Simulation summary

Within PBEsol, on the structure from r2SCAN0, MgLu$_2$S$_4$ thiospinel is found to have a PBEsol high-frequency dielectric constant of 5.67.

Within PBEsol, on the structure from r2SCAN0, Y3Au3Sb4 [I-43d] is found to have a PBEsol high-frequency dielectric constant of 25.97.

Within PBEsol, on the structure from r2SCAN, calcium magnesium nitride [No. 164] is found to have a PBEsol high-frequency dielectric constant of 5.81.

Within PBEsol, on the structure from HSE06, pyrochlore Pt$_2$Y$_2$O$_7$ is found to have a PBEsol high-frequency dielectric constant of 6.89.

wurtsalt ZrZnN$_2$ was studied in PBEsol, on the structure from r2SCANh, where its PBEsol high-frequency dielectric constant equals 8.93.

LiMnPO4 [Pnma] was studied in PBEsol, on the structure from r2SCAN+U, where its PBEsol high-frequency dielectric constant equals 3.33.

Cu3TaTe4 [P-43m] was studied in PBEsol, on the structure from HSEsol, where its PBEsol high-frequency dielectric constant equals 9.39.

Within PBEsol, on the structure from r2SCAN, crednerite MnCuO$_2$ is found to have a PBEsol high-frequency dielectric constant of 10.98.